Ti$_3$AlN (space group Cmcm) | DFT (r2SCAN) | formation energy per atom -1.09 eV atom⁻¹
CuGeAsTe (space group R3m) | r²SCAN+rVV10 | formation energy per atom -0.04 eV atom⁻¹
Cd3Te2S (space group Imm2) | DFT (r2SCAN) | formation energy per atom -0.63 eV atom⁻¹
In$_3$AlP$_4$ (space group P$\bar{4}$3m) | HSEsol | formation energy per atom -0.41 eV atom⁻¹
TiSeBr (space group P2$_1$/m) | r²SCAN+D4 | formation energy per atom -1.39 eV atom⁻¹
Ba2LaRuO6 (space group C2/m) | DFT (r2SCAN) | formation energy per atom -2.67 eV atom⁻¹
GdNiO$_2$ (space group C2/m) | r²SCAN+U | formation energy per atom -2.39 eV atom⁻¹
DyTaN$_2$ (space group Pnma) | DFT (r2SCAN) | formation energy per atom -1.67 eV atom⁻¹
Ca$_6$Mg$_2$N (space group Fm$\bar{3}$m) | DFT (r2SCAN) | formation energy per atom -0.36 eV atom⁻¹
RuIn2Sn2 (space group C2/m) | r²SCAN+rVV10 | formation energy per atom -0.05 eV atom⁻¹
α-Li$_3$BO$_3$ | r²SCAN+rVV10 | formation energy per atom -2.45 eV atom⁻¹
Sc$_4$HfN$_4$ (space group R$\bar{3}$m) | DFT (r2SCAN) | formation energy per atom -1.92 eV atom⁻¹
ZrPd$_2$ (space group I4/mmm) | DFT (r2SCAN) | formation energy per atom -0.79 eV atom⁻¹
Sc$_4$TiNi$_5$ (space group P4/mmm) | DFT (r2SCAN) | formation energy per atom -0.44 eV atom⁻¹
KSrNb$_2$O$_6$F (space group Imma) | DFT (r2SCAN) | formation energy per atom -3.10 eV atom⁻¹
OsPt3Si4 (space group Pm) | DFT (r2SCAN) | formation energy per atom -0.65 eV atom⁻¹
Ni2MnSi (space group Fm-3m) | DFT (r2SCAN) | formation energy per atom -0.44 eV atom⁻¹
Y$_2$Mn$_5$Co$_{12}$ (space group R$\bar{3}$m) | DFT (r2SCAN) | formation energy per atom -0.05 eV atom⁻¹
Co$_2$Al$_2$Si (space group P$\bar{3}$m1) | DFT (r2SCAN) | formation energy per atom -0.45 eV atom⁻¹
ilmenite-type ZnTiO3 (space group R-3) | r²SCAN+rVV10 | formation energy per atom -2.71 eV atom⁻¹ [experiment: formation enthalpy -309.1 kcal/mol (298 K)]
BaAg$_2$SiS$_4$ (space group I$\bar{4}$2m) | r²SCAN+rVV10 | formation energy per atom -1.07 eV atom⁻¹
Rb$_2$Cr$_3$Te$_6$ (space group C2/m) | DFT (r2SCAN) | formation energy per atom -0.71 eV atom⁻¹
Li3Mg4Ga (space group R-3m) | r²SCAN+rVV10 | formation energy per atom -0.12 eV atom⁻¹
HfH2S (space group P-3m1) | r²SCAN+rVV10 | formation energy per atom -0.95 eV atom⁻¹